Computed values

Q: What does r2SCAN give for LaAuO3 (space group Pbcm, no. 57)?
A: The mass density is 8.43 g cm⁻³, the E_hull (compound itself excluded from the hull) is -58 meV atom⁻¹ and the cohesive energy of the solid is 5.27 eV/atom.

Task: estimate the r2SCAN result for Ti2SnN (space group P63/mmc, no. 194).
Answer: mass density 6.55 g cm⁻³, E_hull (compound itself excluded from the hull) 9 meV atom⁻¹, cohesive energy of the solid 5.51 eV/atom and electronic density of states at the Fermi level N(EF) 0.72 per eV per atom

Q: What does HSE06 give for PrCuO2 (space group R-3m, no. 166)?
A: The mass density is 5.55 g cm⁻³ and the E_hull (compound itself excluded from the hull) is -24 meV atom⁻¹.

Q: What does r2SCAN give for TlY4N3 (space group P63/mmc)?
A: The mass density is 7.00 g cm⁻³, the E_hull (compound itself excluded from the hull) is 13 meV atom⁻¹, the cohesive energy of the solid is 5.70 eV/atom and the electronic density of states at the Fermi level N(EF) is 0.21 per eV per atom.

Q: What does r2SCAN give for Hf4AlC2N (space group P63/mmc)?
A: The mass density is 11.36 g cm⁻³, the E_hull (compound itself excluded from the hull) is 25 meV atom⁻¹, the cohesive energy of the solid is 7.30 eV/atom and the electronic density of states at the Fermi level N(EF) is 0.37 per eV per atom.

Task: estimate the PBEsol result for ZrAuGa2 (space group P4/mmm).
Answer: mass density 10.39 g cm⁻³, E_hull (compound itself excluded from the hull) -24 meV atom⁻¹ and electronic density of states at the Fermi level N(EF) 0.34 per eV per atom

Q: What does r2SCAN give for LaGe3 (space group Cmcm, no. 63)?
A: The mass density is 6.37 g cm⁻³, the E_hull (compound itself excluded from the hull) is 79 meV atom⁻¹, the cohesive energy of the solid is 4.39 eV/atom and the electronic density of states at the Fermi level N(EF) is 0.33 per eV per atom.

Task: estimate the r²SCAN+rVV10 result for Ag3AsSe4 (space group P21, no. 4) (spin-unpolarized).
Answer: mass density 6.18 g cm⁻³ and cohesive energy of the solid 3.00 eV/atom